Calculated properties

Calculations on Pd2AgH in Cmcm with DFT-r2SCAN yield a theoretical density of 10.76 g/cm^3, a decomposition energy ΔE_d (compound minus competing phases) of 83 meV per atom, a cohesive energy of 3.37 eV atom⁻¹ and a DOS at the Fermi level of 0.26 per eV per atom.
With r2SCAN+rVV10, we obtain for Rb3Al2AsSe3 in Pnma a theoretical density of 3.70 g/cm^3, a decomposition energy ΔE_d (compound minus competing phases) of 34 meV per atom and a cohesive energy of 3.53 eV atom⁻¹.